Computed values

Task: estimate the DFT (PBEsol) result for a two-dimensional (2D) nanosheet of Bi1 S3 Sb1 (biaxially strained in plane by +1.6%).
Answer: E_vac − E_CBM 5.22 eV

Q: What does PW91 give for Si4GeC3 (P-43m) (+1% uniaxial strain along [111])?
A: The E_strained − E_unstrained is 1.245 meV per atom and the uniaxial stress (+ tensile, − compressive) is 3.079 GPa.

Task: estimate the PET-OMAD-S (machine-learned potential) result for ordered Ti1.5Hf1.5N4 (Imm2, orthorhombic).
Answer: ΔH_f -1.62 eV per atom

Task: estimate the HSE06@PBE result for ordered Mg0.375Zn0.625O (P3m1, trigonal) (under +1.5% shear between [11-20] and [0001]).
Answer: computed E_g 3.14 eV